Simulation summary

Q: What does transition-state theory on rev-vdW-DF2//r²SCAN+rVV10 give for the reaction benzotriazole → C6H4N3* + H* (by N-H scission, opening one of the surface's Si-O bonds) on methylated amorphous SiO2 (a model of SiOCH), with 2.8 Si-CH3 and 1.4 OH per nm² (1.45 nm² cell, gas at 10 Pa) (remark: this method missed its lab check on sticking probabilities; one patch of a glass that a learned potential made; the slab may have a lower form; with estimated vibrations)?
A: The log10(k/s⁻¹) from the adsorbed state at 250 °C is -6.7.

Task: estimate the transition-state theory on ωB97M-V//r²SCAN+rVV10 result for the reaction N-[C4H8O]* + Hf(OtBu)4 → N-Hf(OtBu)3* + [C4H8O]OtBu* (Hf(OtBu)4 = tetrakis(tert-butoxo)hafnium) at a full inhibitor layer of butanal (bound by butanal → C4H8O*; 0.9 per nm²) on amorphous Si3N4 with 4.3×10¹⁴ cm⁻² NH2 and 4.3×10¹⁴ cm⁻² NH (1.16 nm² cell, gas at 10 Pa) (remark: not checked against measurements; a higher saddle may lie on the way; an unconfirmed saddle; crowded by its periodic images; its edge-sharing tetrahedra may be unusually reactive; one patch of a glass that a learned potential made; the slab has a lower form; with estimated vibrations).
Answer: log10(k/s⁻¹) from the adsorbed state at 250 °C -15.5

Q: What does transition-state theory on rev-vdW-DF2//r²SCAN+rVV10 give for the reaction O-[C4H12NSi]* + HfCp2Me2 → O-Hf(C5H5)2Me* + [C4H12NSi]Me (HfCp2Me2 = bis(cyclopentadienyl)dimethylhafnium) at a full inhibitor layer of bis(dimethylamino)dimethylsilane (bound by SiMe2(NMe2)2 + H* → SiC4H12N* + C2H7N; 1.7 per nm²) on a-HfO2 with an OH site density of 6.7 sites/nm² (1.19 nm² cell, gas at 10 Pa) (remark: not checked against measurements; a higher saddle may lie on the way; from a constrained structure, not a true saddle; one patch of a glass that a learned potential made; with estimated vibrations)?
A: The log10(k/s⁻¹) from the adsorbed state at 250 °C is -21.0.

Task: estimate the transition-state theory on ωB97M-V//r²SCAN+rVV10 result for the reaction [C2H5O]* + Ru(EtCp)2 → EtCp* + [C2H5O]Ru(EtCp) (Ru(EtCp)2 = bis(ethylcyclopentadienyl)ruthenium) at a full inhibitor layer of ethanol (bound by EtOH + OH* → C2H5O* + H2O; 5.4 per nm²) on a-Al2O3 with an OH site density of 7.2 sites/nm² (1.11 nm² cell, gas at 10 Pa) (remark: not checked against measurements; from a constrained structure, not a true saddle; one patch of a glass that a learned potential made; the slab has a lower form; with estimated vibrations).
Answer: log10(k/s⁻¹) from the adsorbed state at 250 °C -35.8